Q: What does DFT-r2SCAN give for SrPt3B [P4mm] (using the CaPt3B cell parameters)?
A: The mean NN distance is 2.274 Å and the average of the 16 shortest interatomic distances from the Sr site is 3.103 Å.

Task: estimate the DFT-PBEsol result for Rh3Co [Pm-3m] (ε = +1.5% along [110], all other strain components zero).
Answer: mean NN distance 2.632 Å, minimum distance from Rh to its nearest neighbors 2.632 Å and maximum distance from Rh to its first-shell neighbors 2.672 Å

Q: What does HSE06+D3 give for SeO2 [Pmc21] (+2% biaxial strain in the (010) plane, other dimensions held)?
A: The mean NN distance is 1.676 Å, the minimum distance from O to its nearest neighbors is 1.614 Å and the maximum distance from O to its first-shell neighbors is 1.798 Å.

Task: estimate the DFT-r2SCAN result for ordered Hf0.75Zr0.25O2 [P-4m2] ((001)-plane biaxial strain: -3%, cell clamped out of plane).
Answer: mean NN distance 2.032 Å, minimum distance from Zr to its nearest neighbors 2.042 Å and maximum distance from Zr to its first-shell neighbors 2.042 Å

Task: estimate the DFT-PBEsol result for NbPt2Ni [I4/mmm] (using the HfPt2Ni cell parameters).
Answer: mean NN distance 2.756 Å and average of the 12 shortest interatomic distances from the Nb site 2.762 Å

Task: estimate the DFT-PBEsol result for SrCr2O5 [P21/m] (on the lattice of SrV2O5).
Answer: mean NN distance 1.851 Å and average distance from the Cr site to the atoms in its nearest-neighbour shell 1.669 Å

Q: What does DFT-PBEsol give for KNbS3 [Amm2] (ε = -3.6% along [001], all other strain components zero)?
A: The mean NN distance is 2.457 Å and the maximum distance from Nb to its first-shell neighbors is 2.412 Å.

Q: What does DFT-r2SCAN give for CaLa2Ag6 [P6/mmm] (ε = -2.4% along [11-20], all other strain components zero)?
A: The mean NN distance is 2.886 Å, the minimum distance from Ca to its nearest neighbors is 3.247 Å and the maximum distance from Ca to its first-shell neighbors is 3.731 Å.

Task: estimate the DFT-PBEsol result for ZrMnPt2 [Pmmm] ((001)-plane biaxial strain: +1%, cell clamped out of plane) (remark: not the ground state).
Answer: mean NN distance 2.801 Å, minimum distance from Zr to its nearest neighbors 2.801 Å and maximum distance from Zr to its first-shell neighbors 2.834 Å

Task: estimate the DFT-PBEsol result for Fe7Pd [I4/mmm] (using the Fe7Ni cell parameters).
Answer: mean NN distance 2.402 Å and average of the 8 shortest interatomic distances from the Pd site 2.471 Å

Q: What does DFT-r2SCAN give for Hg5S3Se2 [Cm] (on the lattice of Cd5S3Se2)?
A: The mean NN distance is 2.563 Å and the average of the 4 shortest interatomic distances from the Hg site is 2.592 Å.

Q: What does DFT-r2SCAN give for LaFeCo [Imma] (using the ScFeCo cell parameters)?
A: The mean NN distance is 2.575 Å and the average of the 16 shortest interatomic distances from the La site is 2.931 Å.

Task: estimate the DFT-PBEsol result for TiCr2AlC2 [P63/mmc] (ε = +2% along [0001], all other strain components zero).
Answer: mean NN distance 2.109 Å, minimum distance from C to its nearest neighbors 1.950 Å and maximum distance from C to its first-shell neighbors 2.138 Å

Task: estimate the DFT-HSE06 result for Ba2BiBr [R-3m] (using the Ba2BiI cell parameters).
Answer: mean NN distance 3.562 Å and average of the 6 shortest interatomic distances from the Br site 3.744 Å

Q: What does DFT-r2SCAN give for trirutile Ta2VO6 ((001)-plane biaxial strain: +3%, cell clamped out of plane) (remark: not the ground state)?
A: The mean NN distance is 2.014 Å, the minimum distance from Ta to its nearest neighbors is 1.988 Å and the maximum distance from Ta to its first-shell neighbors is 2.050 Å.

Task: estimate the DFT-HSE06 result for Li2Si3O7 [Pbcm] (ε = +1.6% along [100], all other strain components zero).
Answer: mean NN distance 1.662 Å, minimum distance from O to its nearest neighbors 1.582 Å and maximum distance from O to its first-shell neighbors 1.658 Å

Task: estimate the DFT-HSE06 result for InGa3Al3As7 [R3m] ((0001)-plane biaxial strain: -2.25%, cell clamped out of plane).
Answer: mean NN distance 2.439 Å, minimum distance from In to its nearest neighbors 2.533 Å and maximum distance from In to its first-shell neighbors 2.606 Å

Task: estimate the DFT-r2SCAN result for La2CuAu3Pb4 [P-4m2] (using the La2CuAu3Sn4 cell parameters).
Answer: mean NN distance 2.846 Å and average distance from the Pb site to the atoms in its nearest-neighbour shell 2.738 Å

Q: What does DFT-HSE06 give for ZnSiP2 [Pna21] (ε = +1.5% along [100], all other strain components zero)?
A: The mean NN distance is 2.281 Å, the minimum distance from Si to its nearest neighbors is 2.241 Å and the maximum distance from Si to its first-shell neighbors is 2.270 Å.

Task: estimate the DFT-r2SCAN result for CdAlAsTe [R3m] (on the lattice of CdAlSbTe).
Answer: mean NN distance 2.692 Å and average of the 4 shortest interatomic distances from the As site 2.679 Å

Q: What does DFT-r2SCAN give for WNi8 [I4/mmm] (ε = +2.4% along [100], all other strain components zero)?
A: The mean NN distance is 2.482 Å, the minimum distance from W to its nearest neighbors is 2.495 Å and the maximum distance from W to its first-shell neighbors is 2.547 Å.

Q: What does DFT-r2SCAN give for Mg2ZrGeN4 [P2/m] (using the Mg2ZrSnN4 cell parameters)?
A: The mean NN distance is 2.192 Å and the average of the 6 shortest interatomic distances from the Ge site is 2.165 Å.

Q: What does DFT-PBEsol give for FeCoPd4Cu10 [C2/m] (using the FeCoPd4Ni10 cell parameters)?
A: The mean NN distance is 2.457 Å and the average distance from the Cu site to the atoms in its nearest-neighbour shell is 2.498 Å.

Task: estimate the DFT-HSE06 result for Cd5Be3S7Te [Cm] (ε = -3% along [010], all other strain components zero).
Answer: mean NN distance 2.255 Å, minimum distance from Be to its nearest neighbors 2.050 Å and maximum distance from Be to its first-shell neighbors 2.375 Å

Q: What does DFT-PBEsol give for Ni2Si [Fm-3m] (using the Pd2Si cell parameters)?
A: The mean NN distance is 2.450 Å and the average of the 4 shortest interatomic distances from the Ni site is 2.450 Å.

Q: What does DFT-HSE06 give for LuInO3 [R3c] (using the LuBiO3 cell parameters)?
A: The mean NN distance is 2.261 Å and the average of the 6 shortest interatomic distances from the In site is 2.339 Å.

Q: What does r²SCAN+rVV10 give for VHf3S4Te4 [P3m1] (+3.6% shear strain between [11-20] and [0001]) (remark: doubtful: the cells may differ in a second way, such as a distortion that only some of them made, so their differences needn't come from the stated change)?
A: The mean NN distance is 2.638 Å.

Task: estimate the DFT-PBEsol result for a sheet of Ge2SeTe (-0.75% biaxial strain in its plane).
Answer: mean NN distance 2.598 Å, separation of the outermost nuclei along the surface normal 2.867 Å, minimum distance from Se to its nearest neighbors 2.494 Å and maximum distance from Se to its first-shell neighbors 2.681 Å

Task: estimate the DFT-r2SCAN result for Yb2AgAuIn4 [Amm2] (ε = +3% along [010], all other strain components zero).
Answer: mean NN distance 2.912 Å, minimum distance from Ag to its nearest neighbors 2.845 Å and maximum distance from Ag to its first-shell neighbors 3.299 Å

Task: estimate the DFT-r2SCAN result for InF3 [R-3c].
Answer: mean NN distance 2.083 Å, minimum distance from F to its nearest neighbors 2.083 Å and maximum distance from F to its first-shell neighbors 2.083 Å

Q: What does DFT-r2SCAN give for Mg4Sc5Ni [P4/mmm] (ε = +2% along [001], all other strain components zero)?
A: The mean NN distance is 3.072 Å, the minimum distance from Sc to its nearest neighbors is 2.728 Å and the maximum distance from Sc to its first-shell neighbors is 3.296 Å.

Q: What does DFT-r2SCAN give for ordered HgGeP0.5As1.5 [C2] ((001)-plane biaxial strain: +1%, cell clamped out of plane)?
A: The mean NN distance is 2.469 Å, the minimum distance from As to its nearest neighbors is 2.451 Å and the maximum distance from As to its first-shell neighbors is 2.686 Å.